Simulation summary

GeSi₃ [P2/m], biaxially strained by +0.8% in the (001) plane by PET-MAD-S 1.6 (machine-learned potential) -> lowest optical phonon at the zone centre (negative if imaginary) 88.08 cm⁻¹